[r2SCAN+rVV10] orthorhombic Cs2Se2 (space group Pbam, No. 55): density = 4.75 g/cm³, energy above competing phases = -47 meV/atom, cohesive energy = 2.92 eV/atom
[DFT (r2SCAN)] orthorhombic Cd3Dy2 (space group Cmcm, No. 63) (remark: 4f moments left out; the magnetic order is undecided): magnetic moment = 0.00 μB/atom
[DFT-PBEsol] Ir3Zn (space group R-3m): bulk modulus = 301 GPa
[r2SCAN+rVV10] orthorhombic CuInSTe (space group I2_12_12_1, No. 24): magnetic moment = 0.00 μB/atom
[HSE06, on the structure from r2SCAN, of the electrons alone, at long wavelengths] orthorhombic FeGd3O6 (space group Cmc2_1, No. 36): birefringence = 0.045, refractive index = 2.017
[r2SCAN+rVV10] orthorhombic FeGe2Mn3 (space group Ibam, No. 72), (010) surface plane, no spin: surface energy = 1.59 J/m2
[DFT (r2SCAN)] orthorhombic HScSn (space group Cmcm, No. 63): magnetic moment = 0.00 μB/atom
[DFT (r2SCAN)] orthorhombic Cu2HfPd (space group Pmmn, No. 59), (001) surface plane: work function = 4.47 eV